formula & symmetry & functional & remark & energy of mixing from Ca2Al2O5 and Ca2Ga2O5 in the Fmmm structure [meV/atom] \\
\hline
Ca4Al3GaO10 & C2/m & MN15 & doubtful: it includes the strain energy of another functional's geometry & 7.428 \\